First-principles data

WMoS₃Te in P3m1, In replacing W (InW), 1 in every 4 substituted by r2SCAN+rVV10 -> calculated gap between filled and empty levels 0.000 eV
V in Im-3m, (110) surface, 8.4 Å film by r2SCAN -> surface energy 2.62 J/m²; vs lab value: V (bcc, Im-3m): mean surface energy 2.5 J/m²
ScVSi4 in F222, (110) surface, 8.3 Å film by r2SCAN -> work function 3.85 eV
Te₆O₁₁Br₂ in Cmcm, Bi replacing Te (BiTe) (3-fold site), 1 in every 12 substituted by PBE+D3(BJ) -> substitution energy 0.32 eV
Rb₂Hf₂O₅ in P4/mmm, neutral missing Hf atom (VHf), 36-atom supercell by r2SCAN (remark: doubtful) -> net spin moment of the cell 3.998 μB
TaNbS₂Se₂ in P3m1, Br replacing Se (BrSe) (site 1 of 4), with 25% bromine by LDA (remark: doubtful) -> density of states within about 0.4 eV of the Fermi level 0.558 states/eV per atom
Hf2SnS6, neutral S vacancy (next to 3 Hf) in a sheet, 27-atom cell, from the pure elements by PBEsol -> formation energy 2.68 eV
spinel CdCr₂O₄ by PBEsol -> largest spin moment on one atom 2.849 μB
ZnBi in Pbca, (001) surface, 8.2 Å film by PET-OMat-S (machine-learned potential) -> surface energy 0.12 J/m²
SrLaAlO₄ in I4mm, Br replacing O (BrO) (site 2 of 3), 1 in every 20 substituted by vdW-DF-C09 -> calculated widest gap near the Fermi level 2.958 eV, calculated gap between filled and empty levels 0.000 eV
La₂MnGa₆, (111) thin film, ≈10-Å-thick layer with the outermost Ga substituted by Al, indices in the ordered crystal's lattice basis by PBE -> calculated band gap 0.00 eV
(100) ZrPtSi₂ surface in Pmn2₁, 8.1 Å thick film by PBEsol -> work function 4.18 eV
anti-Ruddlesden-Popper Ca₄P₂O by PBEsol -> calculated smallest direct gap 1.378 eV
Cr₂I₃Br₃, nanosheet by MS2 (remark: doubtful) -> ionization energy 6.57 eV
B2 YAu by WC -> calculated band gap 0.00 eV
Mg2CdZnO4 in R3m, (11-20) surface, 7.8 Å film by PBE -> calculated smallest direct gap 1.337 eV
(110) InAlN₂ surface in I4̄2d, 6.6 Å thick film by PW91 -> ionization energy 5.29 eV
(101) SrFe₂As₂ surface in I4/mmm, 3.8 Å thick film by r2SCAN (remark: doubtful) -> ionization energy 4.55 eV
TiSi in Fm-3m, (110) surface, 9.0 Å film by PBEsol (remark: doubtful: it includes the strain energy of another functional's geometry) -> surface energy 2.18 J/m²
In6PAs3Sb2 in P3m1 by PBE -> lattice constant a 4.440 Å, lattice constant c 21.80 Å
Al₆P₅N in P31m by PBE -> volume 18.7 Å³ per atom
Sc4Al3Cu in Im-3m by MACE-MPA-0 (machine-learned potential) -> volume 18.9 Å³ per atom
3R-MoS₂, nanosheet, 4L by PBE+D3(BJ) -> cleavage energy 0.55 J/m²
Pb3SnO4 in Pm, sheet, 2 layers by PBE0@PBE (remark: doubtful) -> electron affinity 2.83 eV
SnSi3Ge4 in P-43m by LDA -> calculated widest gap near the Fermi level 0.230 eV, calculated gap between filled and empty levels 0.230 eV
In₄GaAlN₆ in P3m1, S replacing N (SN) (site 4 of 6), 1 in every 18 substituted by PBEsol -> lattice constant a 3.428 Å, lattice constant c 16.96 Å, mean distance from the doped site to its 4 nearest neighbours 2.418 Å, change in volume per atom 3.195 %
BiRuO3 in R3c, (11-20) surface, 11.6 Å film by RPBE -> density of states within about 0.2 eV of the Fermi level 0.632 states/eV per atom
Ta₂NbN₃ in P6̄m2, neutral missing N atom (VN) (next to 3 Nb and 3 Ta), 24-atom supercell by vdW-DF-cx -> density of states within about 0.4 eV of the Fermi level 0.253 states/eV per atom
BaCaZr₂O₆ in Fm3̄m by PBE -> bulk modulus 153 GPa
BAl2InSb2As2 in Amm2 by PET-OMAD-S (machine-learned potential) -> bulk modulus 59 GPa
RbKTl₄Bi₂ in R3̄m, Sn replacing Bi (SnBi), with 12.5% tin by PBEsol (remark: doubtful: the k-mesh, or the interpolation on it, may be too coarse) -> lattice constant a 5.580 Å, lattice constant c 28.72 Å, mean distance from the doped site to its 8 nearest neighbours 3.482 Å, change in volume per atom -0.061 %
HfTiSO in P3m1 by PBE -> calculated gap between filled and empty levels 0.000 eV